Calculated properties

Sc₂ZrCo₃(1 1 0) (P4/mmm), 8.8 Å thick layer / PBEsol+DMFT / maximum long-time d-shell magnetic moment in the paramagnetic phase: 0.382 Bohr magnetons / maximum instantaneous local moment of a d shell: 1.457 Bohr magnetons / mass enhancement m*/m: 1.435
Na₄MoN₂O₂ (P1̄), Cl at the O position (Cl_O) (4-fold site), 1 in every 8 substituted / PBEsol+DMFT / maximum long-time d-shell magnetic moment in the paramagnetic phase: 0.793 Bohr magnetons / maximum instantaneous local moment of a d shell: 1.741 Bohr magnetons
perovskite potassium vanadium trifluoride (Pm3̄m) / PBEsol+DMFT (remark: not the ground state) / maximum long-time d-shell magnetic moment in the paramagnetic phase: 2.971 Bohr magnetons / maximum instantaneous local moment of a d shell: 3.003 Bohr magnetons
double perovskite La₂CoPtO₆ / PBEsol+DMFT / maximum long-time d-shell magnetic moment in the paramagnetic phase: 2.752 Bohr magnetons / maximum instantaneous local moment of a d shell: 2.807 Bohr magnetons
L12 MnNi3 (Pm-3m), Pt substituting for Ni, 1 in 24 / PBEsol+DMFT / maximum long-time d-shell magnetic moment in the paramagnetic phase: 3.475 Bohr magnetons / maximum instantaneous local moment of a d shell: 3.649 Bohr magnetons
V₂Ru₃ (I4/mmm), Ti at the vanadium position (Ti_V), 1 in every 10 substituted / PBEsol+DMFT / maximum long-time d-shell magnetic moment in the paramagnetic phase: 0.131 Bohr magnetons / maximum instantaneous local moment of a d shell: 1.783 Bohr magnetons
Na₅Co₂S₄Br (Imm2), Te at the S position (Te_S), 1 in every 12 substituted / PBEsol+DMFT / maximum long-time d-shell magnetic moment in the paramagnetic phase: 2.820 Bohr magnetons / maximum instantaneous local moment of a d shell: 2.858 Bohr magnetons
FeCoSi (Pnma) / PBEsol+DMFT / maximum long-time d-shell magnetic moment in the paramagnetic phase: 0.810 Bohr magnetons / maximum instantaneous local moment of a d shell: 1.861 Bohr magnetons
Mn₂Ga₂Se₅ (P3̄m1), 2D slab, 1 layer thick / PBEsol+DMFT (remark: not the ground state) / maximum long-time d-shell magnetic moment in the paramagnetic phase: 4.477 Bohr magnetons / maximum instantaneous local moment of a d shell: 4.521 Bohr magnetons
BaCrP₂O₇ (P1̄), neutral O monovacancy (V_O) (site 3 of 7), periodic cell with 44 atoms / PBEsol+DMFT / maximum long-time d-shell magnetic moment in the paramagnetic phase: 3.928 Bohr magnetons / maximum instantaneous local moment of a d shell: 3.973 Bohr magnetons
FePt₃ (P6₃/mmc) / PBEsol+DMFT / maximum long-time d-shell magnetic moment in the paramagnetic phase: 2.892 Bohr magnetons / maximum instantaneous local moment of a d shell: 3.036 Bohr magnetons
Cu₆CrO₈ (Fm3̄m), neutral Cu monovacancy (V_Cu), periodic cell with 30 atoms / PBEsol+DMFT / maximum long-time d-shell magnetic moment in the paramagnetic phase: 2.087 Bohr magnetons / maximum instantaneous local moment of a d shell: 2.381 Bohr magnetons
CoNiAs(0 1 0) (Pnma), 3.5 Å thick layer / PBEsol+DMFT / maximum long-time d-shell magnetic moment in the paramagnetic phase: 0.987 Bohr magnetons / maximum instantaneous local moment of a d shell: 1.627 Bohr magnetons / mass enhancement m*/m: 2.739
Ir2Rh (I4/mmm) / PBEsol+DMFT / maximum long-time d-shell magnetic moment in the paramagnetic phase: 0.099 Bohr magnetons / maximum instantaneous local moment of a d shell: 1.288 Bohr magnetons / mass enhancement m*/m: 1.059
Ti2GaN (P63/mmc), Si substituting for Ga, 1 in 8 / PBEsol+DMFT / maximum long-time d-shell magnetic moment in the paramagnetic phase: 0.096 Bohr magnetons / maximum instantaneous local moment of a d shell: 1.555 Bohr magnetons
Ti2V2W3 (R-3m), (10-11) surface, 7.5 Å film / PBEsol+DMFT / maximum long-time d-shell magnetic moment in the paramagnetic phase: 1.570 Bohr magnetons / maximum instantaneous local moment of a d shell: 2.408 Bohr magnetons
CoAg₃Cu₄ (R3m) / PBEsol+DMFT / maximum long-time d-shell magnetic moment in the paramagnetic phase: 1.261 Bohr magnetons / maximum instantaneous local moment of a d shell: 1.737 Bohr magnetons
chromium aluminum carbide (Cr₂AlC) (R3̄m), (112̄0)-oriented surface, 5.6 Å thick layer / PBEsol+DMFT / maximum long-time d-shell magnetic moment in the paramagnetic phase: 3.248 Bohr magnetons / maximum instantaneous local moment of a d shell: 3.532 Bohr magnetons
VWSn(1 1 0) (I4/mmm), 4.5 Å thick layer / PBEsol+DMFT / maximum long-time d-shell magnetic moment in the paramagnetic phase: 0.751 Bohr magnetons / maximum instantaneous local moment of a d shell: 2.014 Bohr magnetons / mass enhancement m*/m: 1.433
RuFeCoGa (F-43m), Al substituting for Co, 1 in 8 / PBEsol+DMFT / maximum long-time d-shell magnetic moment in the paramagnetic phase: 2.662 Bohr magnetons / maximum instantaneous local moment of a d shell: 2.857 Bohr magnetons
Ir2Rh3Co5 (P3m1) / PBEsol+DMFT / maximum long-time d-shell magnetic moment in the paramagnetic phase: 1.022 Bohr magnetons / maximum instantaneous local moment of a d shell: 1.738 Bohr magnetons
Y₂Mn₃FeSi₄ (P4̄m2), Co at the Fe position (Co_Fe), 1 in every 4 substituted / PBEsol+DMFT / maximum long-time d-shell magnetic moment in the paramagnetic phase: 2.315 Bohr magnetons / maximum instantaneous local moment of a d shell: 2.800 Bohr magnetons
Fe₃Pt₄Ni₂ (C2/m) / PBEsol+DMFT / maximum long-time d-shell magnetic moment in the paramagnetic phase: 2.730 Bohr magnetons / maximum instantaneous local moment of a d shell: 2.912 Bohr magnetons
Li2PdBr6 (P-31m), neutral Br-on-Li antisite, 27-atom cell / PBEsol+DMFT / maximum long-time d-shell magnetic moment in the paramagnetic phase: 0.068 Bohr magnetons / maximum instantaneous local moment of a d shell: 0.980 Bohr magnetons
IrCo (Pnma) / PBEsol+DMFT / maximum long-time d-shell magnetic moment in the paramagnetic phase: 0.491 Bohr magnetons / maximum instantaneous local moment of a d shell: 1.571 Bohr magnetons / mass enhancement m*/m: 1.540
Fe₁₄CoGe (Cmmm), neutral Co-on-Fe antisite defect (Co_Fe) (site 1 of 6), periodic cell with 32 atoms / PBEsol+DMFT / maximum long-time d-shell magnetic moment in the paramagnetic phase: 1.943 Bohr magnetons / maximum instantaneous local moment of a d shell: 2.405 Bohr magnetons
CaRu₂BSnSi (P4mm) / PBEsol+DMFT / maximum long-time d-shell magnetic moment in the paramagnetic phase: 0.000 Bohr magnetons / maximum instantaneous local moment of a d shell: 1.414 Bohr magnetons / mass enhancement m*/m: 1.049
Ba₂CrNbO₆ (Fm3̄m) / PBEsol+DMFT (remark: not the ground state) / maximum long-time d-shell magnetic moment in the paramagnetic phase: 2.902 Bohr magnetons / maximum instantaneous local moment of a d shell: 3.057 Bohr magnetons
Fe₂CoSnN (P4/mmm), neutral N-on-Sn antisite defect (N_Sn), periodic cell with 30 atoms / PBEsol+DMFT / maximum long-time d-shell magnetic moment in the paramagnetic phase: 1.246 Bohr magnetons / maximum instantaneous local moment of a d shell: 2.163 Bohr magnetons
BiNiF6 (R-3) / PBEsol+DMFT / maximum long-time d-shell magnetic moment in the paramagnetic phase: 1.603 Bohr magnetons / maximum instantaneous local moment of a d shell: 1.787 Bohr magnetons
Sr₂CoO₂Cl₂ (I4/mmm) / PBEsol+DMFT / maximum long-time d-shell magnetic moment in the paramagnetic phase: 2.857 Bohr magnetons / maximum instantaneous local moment of a d shell: 2.886 Bohr magnetons
XA-type Fe₂CoSi(1 1 0), 7.8 Å thick layer / PBEsol+DMFT / maximum long-time d-shell magnetic moment in the paramagnetic phase: 2.509 Bohr magnetons / maximum instantaneous local moment of a d shell: 2.733 Bohr magnetons